DFT (PBE) gives GeTiCSn in Pmm2 (-1% biaxial strain in the (001) plane) a longest distance from C to its first shell of neighbours of 2.163 Å and a strain normal to the (001) plane of 0.899 %.

DFT (PBE) gives ordered Ta0.25Nb0.75C in Cmmm, #65 (biaxial ε∥ = +1%, (001) plane) a longest distance from C to its first shell of neighbours of 2.275 Å and a strain normal to the (001) plane of -0.576 %.

DFT (PBE) gives Hf2Ti2CN3 in Pmm2 a longest distance from C to its first shell of neighbours of 2.259 Å.

DFT (PBE) predicts that TaNbC2 in Cm (-4.5% uniaxial strain along [100]) has a longest distance from C to its first shell of neighbours of 2.250 Å and a mean transverse strain of 1.244 %.

DFT (PBE) predicts that ZrTa2WC4 in Cmmm (+3% biaxial strain in the (010) plane) has a longest distance from C to its first shell of neighbours of 2.369 Å and a strain normal to the (010) plane of -0.885 %.

DFT (PBE) gives Co2C in Pnnm (+2.4% biaxial strain in the (001) plane) a longest distance from C to its first shell of neighbours of 1.937 Å and a strain normal to the (001) plane of -2.008 %.

r2SCAN meta-GGA predicts that Nb6SiC2N3 in Amm2, #38 (-0.8% axial strain in the [001] direction) has a longest distance from C to its first shell of neighbours of 2.298 Å and a mean transverse strain of 0.209 %.

DFT (PBE) gives PbSi2C3 in Imm2, #44 (+0.8% axial strain in the [010] direction) a longest distance from C to its first shell of neighbours of 1.947 Å and a mean transverse strain of -0.142 %.

DFT (PBE) gives ordered Ta0.6Nb0.4C in C2/m, #12 (biaxial ε∥ = -2.4%, (001) plane) a longest distance from C to its first shell of neighbours of 2.265 Å and a strain normal to the (001) plane of 1.391 %.

DFT (PBE) gives Nb2CN in Imma, #74 (-1% axial strain in the [100] direction) a longest distance from C to its first shell of neighbours of 2.235 Å and a mean transverse strain of 0.245 %.

DFT (PBEsol) gives Sn2CGe in Pmm2, #25 (at a pressure of 4.5 GPa) a longest distance from C to its first shell of neighbours of 1.959 Å and a change in volume of -5.599 %.

DFT (PBEsol) predicts that CSi7 in Amm2, #38 (+1% axial strain in the [010] direction) has a longest distance from C to its first shell of neighbours of 2.112 Å and a mean transverse strain of -0.276 %.

DFT (PBE) gives CoCuC2 in Amm2, #38 (at a pressure of 4.5 GPa) (remark: doubtful: the run may have ended in a false, metastable or unconverged electronic or spin state) a longest distance from C to its first shell of neighbours of 1.468 Å and a change in volume of -4.624 %.

DFT (PBEsol) predicts that TaNb2CN2 in Immm, #71 (+1% axial strain in the [010] direction) has a longest distance from C to its first shell of neighbours of 2.221 Å and a mean transverse strain of -0.150 %.

DFT (PBEsol) predicts that HfZr2WC4 in Cm, #8 (+1% axial strain in the [001] direction) has a longest distance from C to its first shell of neighbours of 2.355 Å and a mean transverse strain of -0.223 %.

rev-vdW-DF2 gives Si5C7 in Amm2, #38 (at a pressure of 1 GPa) a longest distance from C to its first shell of neighbours of 1.759 Å and a change in volume of -3.476 %.

DFT (PBE) predicts that cementite (iron carbide) in Pnma, #62 (+1% axial strain in the [001] direction) has a longest distance from C to its first shell of neighbours of 2.012 Å and a mean transverse strain of -0.301 %.

DFT (PBEsol) gives LiC in Immm (+2.4% biaxial strain in the (001) plane) a longest distance from C to its first shell of neighbours of 1.261 Å and a strain normal to the (001) plane of -0.765 %.

DFT (PBEsol) gives Mo6C5 in C2/m, #12 (+1% axial strain in the [100] direction) a longest distance from C to its first shell of neighbours of 2.199 Å and a mean transverse strain of -0.262 %.

DFT (PBEsol) predicts that ordered Hf0.5Ti1.5CN in Pmm2, #25 (-1.5% axial strain in the [010] direction) has a longest distance from C to its first shell of neighbours of 2.209 Å and a mean transverse strain of 0.284 %.

DFT (PBE) predicts that PbGeCO6 in P2, #3 (at a pressure of 5 GPa) has a longest distance from C to its first shell of neighbours of 1.395 Å and a change in volume of -7.610 %.

r2SCAN meta-GGA gives ZrTa3C4 in C2/m, #12 (biaxial ε∥ = +0.5%, (001) plane) a longest distance from C to its first shell of neighbours of 2.318 Å and a strain normal to the (001) plane of -0.245 %.

r2SCAN meta-GGA predicts that ordered Sn0.5Si1.5GeC in Pm, #6 (at a pressure of 5 GPa) has a longest distance from C to its first shell of neighbours of 1.945 Å and a change in volume of -4.178 %.

DFT (PBEsol) predicts that GeSiC in Imm2, #44 (biaxial ε∥ = -2%, (001) plane) has a longest distance from C to its first shell of neighbours of 2.017 Å and a strain normal to the (001) plane of 1.896 %.